{"compound": "orthorhombic AgPt₃Ba₄", "space_group": "Pmm2, No. 25", "method": "r2SCAN meta-GGA", "C_abs/V of a small sphere in water (400–700 nm) [μm²/μm³]": 15, "C_abs/V of a small sphere in water (700–1350 nm) [μm²/μm³]": 5.4}
{"compound": "orthorhombic PdNi₂Sc₆", "space_group": "Immm, No. 71", "method": "r2SCAN meta-GGA", "C_abs/V of a small sphere in water (400–700 nm) [μm²/μm³]": 18, "C_abs/V of a small sphere in water (700–1350 nm) [μm²/μm³]": 5.3}
{"compound": "ZrCu3Zn9", "space_group": "C2/m", "method": "r2SCAN meta-GGA", "C_abs/V of a small sphere in water (400–700 nm) [μm²/μm³]": 15, "C_abs/V of a small sphere in water (700–1350 nm) [μm²/μm³]": 4.2}
{"compound": "SrMgAg2Zn2", "space_group": "P-3m1", "method": "r2SCAN meta-GGA", "C_abs/V of a small sphere in water (400–700 nm) [μm²/μm³]": 22, "C_abs/V of a small sphere in water (700–1350 nm) [μm²/μm³]": 2.9}
{"compound": "orthorhombic PdY₂Ge₃", "space_group": "Pmm2, No. 25", "method": "r2SCAN meta-GGA", "C_abs/V of a small sphere in water (400–700 nm) [μm²/μm³]": 15, "C_abs/V of a small sphere in water (700–1350 nm) [μm²/μm³]": 5.3}
{"compound": "Ti4TaRh5", "space_group": "P4/mmm", "method": "r2SCAN meta-GGA", "C_abs/V of a small sphere in water (400–700 nm) [μm²/μm³]": 11, "C_abs/V of a small sphere in water (700–1350 nm) [μm²/μm³]": 4.6}
{"compound": "Ta11W", "space_group": "Cmmm", "method": "r2SCAN meta-GGA", "C_abs/V of a small sphere in water (400–700 nm) [μm²/μm³]": 18, "C_abs/V of a small sphere in water (700–1350 nm) [μm²/μm³]": 4.4}
{"compound": "tetragonal Cu₄Y₅La", "space_group": "P4/mmm, No. 123", "method": "r2SCAN meta-GGA", "C_abs/V of a small sphere in water (400–700 nm) [μm²/μm³]": 29, "C_abs/V of a small sphere in water (700–1350 nm) [μm²/μm³]": 5.8}
{"compound": "tetragonal Tl₄PoSe₅", "space_group": "I4/m, No. 87", "method": "r2SCAN+rVV10", "C_abs/V of a small sphere in water (400–700 nm) [μm²/μm³]": 17, "C_abs/V of a small sphere in water (700–1350 nm) [μm²/μm³]": 3.4}
{"compound": "Ru2NbAl", "space_group": "Fm-3m", "method": "r2SCAN meta-GGA", "C_abs/V of a small sphere in water (400–700 nm) [μm²/μm³]": 4.5, "C_abs/V of a small sphere in water (700–1350 nm) [μm²/μm³]": 1.4}
{"compound": "cubic BiAg₂", "space_group": "Fd3̄m, No. 227", "method": "r2SCAN meta-GGA", "C_abs/V of a small sphere in water (400–700 nm) [μm²/μm³]": 13, "C_abs/V of a small sphere in water (700–1350 nm) [μm²/μm³]": 4.6}
{"compound": "tetragonal PtRh₆Ru", "space_group": "P4/mmm, No. 123", "method": "r2SCAN meta-GGA", "C_abs/V of a small sphere in water (400–700 nm) [μm²/μm³]": 6.3, "C_abs/V of a small sphere in water (700–1350 nm) [μm²/μm³]": 1.4}
{"compound": "tetragonal AlNi₃La₂Ge₄", "space_group": "P4̄m2, No. 115", "method": "r2SCAN meta-GGA", "C_abs/V of a small sphere in water (400–700 nm) [μm²/μm³]": 14, "C_abs/V of a small sphere in water (700–1350 nm) [μm²/μm³]": 7.2}
{"compound": "cubic Ca₃RbCs₄Br₁₂", "space_group": "Im3̄m, No. 229", "method": "r2SCAN+rVV10", "C_abs/V of a small sphere in water (400–700 nm) [μm²/μm³]": 0.04, "C_abs/V of a small sphere in water (700–1350 nm) [μm²/μm³]": 0.43}
{"compound": "hexagonal InNi₂Ba", "space_group": "P6₃/mmc, No. 194", "method": "r2SCAN meta-GGA", "C_abs/V of a small sphere in water (400–700 nm) [μm²/μm³]": 26, "C_abs/V of a small sphere in water (700–1350 nm) [μm²/μm³]": 7.6}
{"compound": "rhombohedral AlAu₆Mg₈", "space_group": "R3̄, No. 148", "method": "r2SCAN meta-GGA", "C_abs/V of a small sphere in water (400–700 nm) [μm²/μm³]": 16, "C_abs/V of a small sphere in water (700–1350 nm) [μm²/μm³]": 5.4}